DFT results

When arsenic incorporated on the selenium sublattice (next to 1 V and 2 Zr) in monoclinic ZrVSe$_{4}$ (P2/m) (x_As = 6.25%) is calculated with r²SCAN+D3(BJ), the a-axis lattice constant is 6.029 angstrom, the lattice parameter b is 3.597 angstrom, the unit-cell parameter c is 6.245 angstrom, the average bond length at the dopant site (3 nearest neighbors) is 2.619 angstrom and the change in average atomic volume is -0.763 %.
We ran DFT (PBEsol) on cubic Rb$_{2}$NaAsF$_{6}$ (Fm$\bar{3}$m) and found that its a-axis lattice constant is 8.648 angstrom.
When monoclinic Mg$_{2}$Zr$_{4}$In$_{9}$Pb (Cm) (small pair separation) is calculated with r2SCAN meta-GGA, the a-axis lattice constant is 12.62 angstrom, the lattice parameter b is 8.908 angstrom, the unit-cell parameter c is 12.67 angstrom and the d$_{min}$(Pb–Pb) is 3.224 angstrom.
When Mg substituting for Cu in YCuSnS3 (Ama2) (1 in 6) is calculated with r2SCAN meta-GGA, the a-axis lattice constant is 10.33 angstrom, the lattice parameter b is 12.92 angstrom, the unit-cell parameter c is 4.044 angstrom, the average bond length at the dopant site (4 nearest neighbors) is 2.418 angstrom and the change in average atomic volume is 1.970 %.
We ran HSE06 hybrid DFT on Mg2CdZn2Te5 (I-4m2) and found that its a-axis lattice constant is 4.486 angstrom, its unit-cell parameter c is 31.93 angstrom, its theoretical density is 4.806 g/cm^3, its mean nearest-neighbour (NN) spacing is 2.730 angstrom and its shortest interatomic distance d$_{min}$ is 2.684 angstrom.
When rhombohedral Cu$_{6}$Zn (R$\bar{3}$) is calculated with r2SCAN meta-GGA, the a-axis lattice constant is 6.752 angstrom and the unit-cell parameter c is 6.227 angstrom.
We ran DFT (PBEsol) on triclinic Pb$_{7}$SnSe$_{3}$Te$_{5}$ (P1) and found that its a-axis lattice constant is 4.451 angstrom, its lattice parameter b is 7.715 angstrom and its unit-cell parameter c is 15.40 angstrom.
We ran r2SCAN meta-GGA on La4Si3 (I-43d) and found that its a-axis lattice constant is 9.347 angstrom.
We ran DFT (PBEsol) on Mn substituting for Cr (site 2 of 2) in CrTiTaC3 (Cm) (1 in 4) and found that its a-axis lattice constant is 15.36 angstrom, its lattice parameter b is 3.053 angstrom, its unit-cell parameter c is 5.289 angstrom and its change in average atomic volume is -0.414 %.
We ran r2SCAN meta-GGA on tetragonal Hf$_{2}$Cu$_{2}$GeSiSb$_{2}$ (P$\bar{4}$m2) and found that its a-axis lattice constant is 3.798 angstrom, its unit-cell parameter c is 10.15 angstrom, its theoretical density is 9.393 g/cm^3, its mean nearest-neighbour (NN) spacing is 2.703 angstrom and its average distance from Sb to its 8 nearest neighbors is 2.784 angstrom.
We ran DFT (PBEsol) on FeNi3P2 (C2/c) and found that its a-axis lattice constant is 6.898 angstrom, its lattice parameter b is 11.07 angstrom and its unit-cell parameter c is 4.832 angstrom.
When manganese incorporated on the molybdenum sublattice in A15 Mo$_{3}$Pt (Pm$\bar{3}$n) (1 of 24 replaced) is calculated with r2SCAN meta-GGA, the a-axis lattice constant is 4.980 angstrom, the average bond length at the dopant site (14 nearest neighbors) is 2.883 angstrom and the change in average atomic volume is -0.289 %.